Calculated properties

orthorhombic TaNb₇ (Immm)
functional: GGA-PBEsol
remark: without LO-TO splitting
highest-frequency Γ mode without LO–TO splitting: 215 cm^-1